Calculated properties

niobium hafnium oxide (Nb₂HfO₆) [P4₂/mnm, No. 136] by PET-OMat-S (machine-learned potential) -> compression modulus 212 GPa
intermetallic Ag₃Cu₄Al₃ [P3m1, No. 156] by EAM (force field) -> compression modulus 111 GPa
cesium lanthanum hafnium oxide (CsLaHf₂O₆) [P4/mmm, No. 123] by MACE-MPA-0 (machine-learned potential) -> compression modulus 169 GPa
GeO₆Zr₂ [P3̄m1, No. 164] by SevenNet-0 (machine-learned potential) -> compression modulus 203 GPa